With mBEEF, we obtain for Cs₄AuIBrCl (P2/m, monoclinic) an alloy formation enthalpy from the P2/m parent compounds Cs₄AuBr₂Cl and Cs₄AuI₂Cl of -0.580 meV/atom.
Calculations on spinel MgIn₂O₄ with r²SCAN+rVV10 yield a theoretical band-gap energy of 2.59 eV.
With DFT-PBEsol, we obtain for chalcopyrite-type ZnGeP₂ (remark: doubtful) a static dielectric constant κ of 13.8. In experiments on ZnGeP2 (I-42d), the static permittivity is 11.48 (chalcopyrite).
Calculations on Ta₃Ge₂Sn (P3m1, trigonal) with DFT-PBEsol yield a lowest optical phonon frequency at Γ (imaginary shown as negative) of 22.73 cm-1.
Calculations on Ca₂AsPS₆ (R3, rhombohedral) with SG4 (remark: doubtful: it includes the strain energy of another functional's geometry) yield an E_f of -0.88 eV atom⁻¹.
Calculations on CuIn₄AlSe₈ (P-42m, tetragonal) with DFT-PBEsol yield a theoretical smallest valence-to-conduction band gap at the same k-point of 0.296 eV.
With DFT-PBEsol, we obtain for Zr₂Ni₂AlSb (I-42d, tetragonal) a V/N of 17.8 Å³ per atom.
Calculations on VCrIr₃Mn₃ (P-6m2, hexagonal) (uniaxial strain ∥ [11-20]: -1%) with DFT-HSE06 (remark: doubtful: the cells may differ in a second way, such as a distortion that only some of them made, so their differences needn't come from the stated change) yield a V/N of 12.4 Å³ per atom.
With DFT (LDA), we obtain for La₆Al₂NO (Fm-3m, cubic) a theoretical band-gap energy of 0.00 eV.
With DFT (LDA), we obtain for MgGa2S3Te (P1) an electron band mass of 0.21 m_0.
Calculations on Mo₃Se₄TeS (Cm, monoclinic) with r²SCAN+rVV10 (remark: doubtful: the gap is so narrow that the bands may be inverted) yield a hole conductivity effective mass (directional harmonic mean) of 0.751 m_0.
Calculations on Ca4Sn2SeO7 (Pm) with r²SCANh yield a theoretical band-gap energy of 1.44 eV.